[LDA] Sn2Pt2SSe7 (Cm), sheet, 1 layer (remark: doubtful): electron affinity = 4.9 eV
[vdW-DF-cx] TaInO4 (C2/m), (001) surface plane, slab thickness = 19.9 Å: electron affinity = 5.8 eV
[HSE] Ca2CdAsBi (Cmc21), (100) surface plane, slab thickness = 4.5 Å: electron affinity = 3.3 eV
[r²SCAN] AgScFr2Cl6 (Fm-3m), (110) surface plane, slab thickness = 7.3 Å: electron affinity = 3.2 eV
[HISS] VCa3N3 (Cmcm), (001) surface plane, slab thickness = 5.0 Å: electron affinity = 1.7 eV
[r2SCAN+SOC] AlAuS2 (C2/c), (001) surface plane, slab thickness = 8.8 Å: electron affinity = 3.6 eV
[HSE] WSrBa2O6 (C2/m), (010) surface plane, slab thickness = 12.0 Å: electron affinity = 1.9 eV
[HISS] PbCaBa (P4/nmm), (101) surface plane, slab thickness = 17.8 Å: electron affinity = 3.9 eV
[LDA] W2S3Te (P2/m), two-dimensional (2D) nanosheet, layer count 2: electron affinity = 4.6 eV
[r2SCAN+D3(BJ)] WLiRbO4 (I-4), (100) surface plane, slab thickness = 14.4 Å: electron affinity = 2.2 eV
[r²SCAN] Ag2ClBr (Fmm2), (010) surface, 5.9 Å film: electron affinity = 3.8 eV
[HSE] Cu2SiTe3 (Imm2), (100) surface plane, slab thickness = 4.2 Å: electron affinity = 3.7 eV
[LDA] Sn3HfS4Se4 (Cm), two-dimensional (2D) nanosheet, layer count 2 (remark: doubtful): electron affinity = 6.1 eV
[r2SCAN+rVV10] Sc2CS (P63/mmc), (11-20) surface plane, slab thickness = 3.4 Å: electron affinity = 2.7 eV
[GGA-PBEsol] Sc2Se3 (Fddd), (010) surface plane, slab thickness = 8.0 Å: electron affinity = 4.5 eV
[GAM] Zn2HgS3 (Cmc21), (110) surface plane, slab thickness = 7.6 Å: electron affinity = 4.0 eV